Calculated properties

formula, space group, case, theory, result
HfScPdAu3, Imm2, -, TM, "near-Fermi-level density of states (DOS, window half-width ≈ 0.4 eV) 0.340 states/eV per atom"
Mg₂Pd₂Y, I4/mmm, -, r²SCAN+rVV10, V/N 20 Å³/atom
Hf3Se5Te, R3, -, r²SCAN+D3(BJ), V/N 26 Å³/atom
AgCuIn₂Ni₂, P3m1, under biaxial strain of -3% in the (112̄0) plane, DFT-PBEsol, V/N 14 Å³/atom
BaCaO₉Sr₂Ta₂, P3̄m1, -, r²SCAN+D3(BJ), CBM effective mass 0.64 m_e
SiS₂ (silicon(IV) sulfide), P3₂21, at 3 gigapascals, hybrid DFT (HSE06), frequency of the lowest Γ-point optical mode (negative values denote imaginary frequencies) 71.71 cm^-1
In2ScAsS3, Cm, -, SCAN+rVV10, formation energy -0.9 eV/atom
Cu₂I₆Te, R3̄, -, rVV10, formation energy -0.5 eV/atom